Simulation summary

HSE06 + Boltzmann transport with a constant relaxation time gives Pd2Si (P-62m) (r2SCAN structure) (remark: the same calculation in r2SCAN missed its lab check on Hall coefficients for a constant mean free path; the mean Hall coefficient's sign depends on the scattering that is assumed) a 295 K ordinary Hall coeff. (low field, B along a, − for electrons, + for holes) of 1.98 ×10⁻¹⁰ m³/C, a low-field ordinary Hall coeff. (295 K, B ∥ c, n-type negative) of -7.88 ×10⁻¹⁰ m³/C and an ordinary R$_H$ at 295 K (low-field limit, directional average, negative if electron-like) of -1.31 ×10⁻¹⁰ m³/C.
PBEsol + Boltzmann transport with a constant mean free path gives YNiGa (Pnma) (r2SCAN structure, axes b < a < c) (remark: the same calculation in r2SCAN missed its lab check; a component's sign depends on the scattering that is assumed) a 295 K ordinary Hall coeff. (low field, B along a, − for electrons, + for holes) of -1.81 ×10⁻¹⁰ m³/C, an ordinary low-field Hall coefficient R$_H$ for B ∥ b at 295 K (negative for electrons) of -5.23 ×10⁻¹⁰ m³/C, a low-field ordinary Hall coeff. (295 K, B ∥ c, n-type negative) of -0.633 ×10⁻¹⁰ m³/C and an ordinary R$_H$ at 295 K (low-field limit, directional average, negative if electron-like) of -2.56 ×10⁻¹⁰ m³/C.
LAK + Boltzmann transport with a constant mean free path predicts that orthorhombic AlY$_2$ (Pnma) (r2SCAN-relaxed structure, b < a < c) (remark: the same calculation in r2SCAN missed its lab check) has a 295 K ordinary Hall coeff. (low field, B along a, − for electrons, + for holes) of 0.197 ×10⁻¹⁰ m³/C, an ordinary low-field Hall coefficient R$_H$ for B ∥ b at 295 K (negative for electrons) of 4.65 ×10⁻¹⁰ m³/C, a low-field ordinary Hall coeff. (295 K, B ∥ c, n-type negative) of -9.69 ×10⁻¹⁰ m³/C and an ordinary R$_H$ at 295 K (low-field limit, directional average, negative if electron-like) of -1.62 ×10⁻¹⁰ m³/C.
r2SCAN + Boltzmann transport with a constant relaxation time predicts that Lu2Cu2In (P4/mbm) (r2SCAN structure) (remark: this method missed its lab check on Hall coefficients for a constant mean free path; so anisotropic that a polycrystal's value can lie far from the mean) has a 295 K ordinary Hall coeff. (low field, B along a, − for electrons, + for holes) of 2.47 ×10⁻¹⁰ m³/C, a low-field ordinary Hall coeff. (295 K, B ∥ c, n-type negative) of 2.60 ×10⁻¹⁰ m³/C and an ordinary R$_H$ at 295 K (low-field limit, directional average, negative if electron-like) of 2.51 ×10⁻¹⁰ m³/C.
r2SCAN + Boltzmann transport with a constant relaxation time predicts that orthorhombic Hf$_3$As$_2$ (Pnma) (relaxed using the r2SCAN functional, b the shortest axis and a the longest) (remark: this method missed its lab check on Hall coefficients for a constant mean free path) has a 295 K ordinary Hall coeff. (low field, B along a, − for electrons, + for holes) of -8.77 ×10⁻¹⁰ m³/C, an ordinary low-field Hall coefficient R$_H$ for B ∥ b at 295 K (negative for electrons) of -30.7 ×10⁻¹⁰ m³/C, a low-field ordinary Hall coeff. (295 K, B ∥ c, n-type negative) of 0.748 ×10⁻¹⁰ m³/C and an ordinary R$_H$ at 295 K (low-field limit, directional average, negative if electron-like) of -12.9 ×10⁻¹⁰ m³/C.
HSE06 + Boltzmann transport with a constant mean free path predicts that Ni3AuSi6 (R-3m) (r2SCAN structure) (remark: the same calculation in r2SCAN missed its lab check; so anisotropic that a polycrystal's value can lie far from the mean) has a 295 K ordinary Hall coeff. (low field, B along a, − for electrons, + for holes) of 1.81 ×10⁻¹⁰ m³/C, a low-field ordinary Hall coeff. (295 K, B ∥ c, n-type negative) of 2.28 ×10⁻¹⁰ m³/C and an ordinary R$_H$ at 295 K (low-field limit, directional average, negative if electron-like) of 1.97 ×10⁻¹⁰ m³/C.
PBEsol + Boltzmann transport with a constant relaxation time gives tetragonal CdHg$_2$ (I4/mmm) (crystal structure from r2SCAN) (remark: the same calculation in r2SCAN missed its lab check on Hall coefficients for a constant mean free path; the lattice has imaginary phonons at 295 K in one or more functionals; the mean Hall coefficient's sign depends on the scattering that is assumed) a 295 K ordinary Hall coeff. (low field, B along a, − for electrons, + for holes) of -0.443 ×10⁻¹⁰ m³/C, a low-field ordinary Hall coeff. (295 K, B ∥ c, n-type negative) of 0.028 ×10⁻¹⁰ m³/C and an ordinary R$_H$ at 295 K (low-field limit, directional average, negative if electron-like) of -0.286 ×10⁻¹⁰ m³/C.
LAK + Boltzmann transport with a constant mean free path gives rocksalt tantalum carbide (crystal structure from r2SCAN) (remark: the same calculation in r2SCAN missed its lab check) an initial slope dρ_H/dB of the ordinary Hall resistivity at 295 K (negative if electron-like) of -0.981 ×10⁻¹⁰ m³/C.